Simulation summary

1. Ba2PbSnSe3S (Pm, #6), fixed Ba2CaSnSe3S cell: r2SCAN meta-GGA (remark: without LO-TO splitting) top optical phonon 200 cm-1
2. K4Se3S (P3m1): DFT (PBEsol) (remark: doubtful) mean electronic relative permittivity 4.132, long-wavelength refractive index (mean over directions) 2.033
3. FeZnSn2O6 (R3, #146): r2SCAN meta-GGA (remark: doubtful: the run may have ended in a false, metastable or unconverged electronic or spin state; without LO-TO splitting) top optical phonon 614 cm-1
4. Ir3Co2 (I4/mmm): PBEsol+DMFT largest lasting moment of a d shell in the paramagnet 0.495 μB, largest instantaneous moment of a d shell 1.560 μB, mass enhancement of the quasiparticles 1.531